DFT results

HSE06@PBE predicts that calcite-type aluminum orthoborate [R-3c, rhombohedral] has a computed energy gap of 7.91 eV.